DFT results

crystal & case & theory & shortest bond length between an O atom of the adsorbate and an Ir atom of the surface [Å] \\
\hline
methanol on clean Ir(111) & intact molecule, surface coverage 0.98 nm^-2 & RPBE & 2.46 \\